GaMe3 adsorbed on bare Re(0001), coverage 0.95 per nm², intact by rev-vdW-DF2 (remark: at best metastable, as a reacted form is lower in r2SCAN+rVV10) → min. d(Ga–Re), adsorbate Ga to surface Re 2.71 angstrom
amorphous phase of InGaZnO4 (3 K/ps quench), Zn atom (bonded to 4 O; 2.81 Å from the defect) at an O vacancy (charge +2; the missing O was bonded to 1 Ga and 2 Zn; nearest metals Zn at 2.2 Å, Ga at 2.7 Å, Zn at 2.8 Å, Zn at 3.0 Å and Ga at 3.5 Å) by DFT (r2SCAN) (remark: not checked against measurements; a learned potential made the glass; includes a lasting rearrangement of the glass; without the cell's charged background, about 0.2 eV higher per unit of positive charge; with the core hole its sign may differ) → initial-state contribution to the Zn 1s binding energy shift from the average over Zn atoms in the defect-free film -0.26 eV, initial-state zinc 1s core-electron binding energy minus that of the same atom without the defect -0.22 eV
amorphous HfO2 surface model (OH coverage = 6.7 nm⁻²), loss peak (mostly the O-H stretch of weakly hydrogen-bonded OH bonded to two Hf; the lower in wavenumber of 2 such) in the infrared difference spectrum (after less before, reacting groups only, field normal to the surface, 20 cm-1 line width) of the step O-H* + O-HfCl3* → (O)2HfCl2* + HCl (earlier: HfCl4 binds at O-H and loses Cl as HCl), 1.2 nm² cell by r2SCAN+rVV10 (remark: not checked against measurements; one small patch, and a learned potential made the glass; the product may have lower forms) → loss of infrared intensity per cell, expressed as that of a single line of equal height 71 km/mol
a single W adatom on Au(111) under 3% of biaxial tension by transition-state theory on r2SCAN+rVV10 (remark: not checked against measurements; the adatom is metastable, as it's lower once it enters or rearranges the surface; the prefactor is assumed, and may be tenfold off; only a scale, as the barrier is under 3 kT) → k_ex per path, adatom ↔ surface atom (T = 25 °C) 2e+11 s⁻¹, k_ex per path, adatom ↔ surface atom (T = 100 °C) 3.5e+11 s⁻¹, k_ex per path, adatom ↔ surface atom (T = 250 °C) 6.6e+11 s⁻¹, k_ex per path, adatom ↔ surface atom (T = 400 °C) 9.3e+11 s⁻¹